Computed values

SrBiAs (strontium bismuth arsenide) (Cmcm) by r2SCAN+rVV10 → Sr 4d partial density of states at the Fermi level per eV per Sr atom 0.24, Bi 6s partial density of states at the Fermi level per eV per Bi atom 0.037, Bi 6p partial density of states at the Fermi level per eV per Bi atom 0.53, As 4s partial density of states at the Fermi level per eV per As atom 0.030, As 4p partial density of states at the Fermi level per eV per As atom 0.37
SrPd5Te2 (strontium palladium telluride) (Immm) by DFT (r2SCAN) → Sr 4d partial density of states at the Fermi level per eV per Sr atom 0.37, Pd 4d partial density of states at the Fermi level per eV per Pd atom 0.43, Te 5s partial density of states at the Fermi level per eV per Te atom 0.046, Te 5p partial density of states at the Fermi level per eV per Te atom 0.54
Zr2Fe21B6 (Fm-3m) by DFT (r2SCAN) → Zr 4d partial density of states at the Fermi level per eV per Zr atom 0.27, Fe 3d partial density of states at the Fermi level per eV per Fe atom 0.57, B 2p partial density of states at the Fermi level per eV per B atom 0.14
Li3NdBi2 intermetallic (P-3m1) by DFT (r2SCAN) → Nd 5d partial density of states at the Fermi level per eV per Nd atom 0.10, Bi 6s partial density of states at the Fermi level per eV per Bi atom 0.00, Bi 6p partial density of states at the Fermi level per eV per Bi atom 0.019
Ca2Mg2Cu3 (C2/m) by DFT (r2SCAN) → Ca 3d partial density of states at the Fermi level per eV per Ca atom 0.57, Cu 3d partial density of states at the Fermi level per eV per Cu atom 0.062
ErZn5 intermetallic (P6_3/mmc) by DFT (r2SCAN) → Er 5d partial density of states at the Fermi level per eV per Er atom 0.72, Zn 3d partial density of states at the Fermi level per eV per Zn atom 0.007
Ag3Ga4 intermetallic (P-1) by DFT (r2SCAN) → Ag 4d partial density of states at the Fermi level per eV per Ag atom 0.054, Ga 4s partial density of states at the Fermi level per eV per Ga atom 0.087, Ga 4p partial density of states at the Fermi level per eV per Ga atom 0.30
ordered Hf0.5Ti0.5Cu (Pmmn) by DFT (r2SCAN) → Hf 5d partial density of states at the Fermi level per eV per Hf atom 0.78, Ti 3d partial density of states at the Fermi level per eV per Ti atom 0.70, Cu 3d partial density of states at the Fermi level per eV per Cu atom 0.099